Simulation summary

We ran RPBE on interstitial H at the Σ11 (113)[1-10] symmetric tilt grain boundary in fluorite NiSi2 (0.72 nm² per solute atom) (remark: not checked against measurements) and found that its Δ(2γ_int) per solute atom in the Rice-Wang model, solute in the as-cleaved position (negative = embrittling) is -0.25 eV.